Simulation summary

Compound	Space group	System	Theory	Calculated Eg [eV]
BaZrF6 (barium fluorozirconate)	Fm-3m	on the lattice of SrZrF6	DFT (LDA)	7.27
Ge5Si3	R3m	-1.2% uniaxial strain along [11-20]	DFT-HSE06	0.95
PdSr2Ba2	P4/mmm	-	rMS-RPBEl	0.00
Al4Pd5Zn	P4/mmm	-	DFT-HSE06	0.00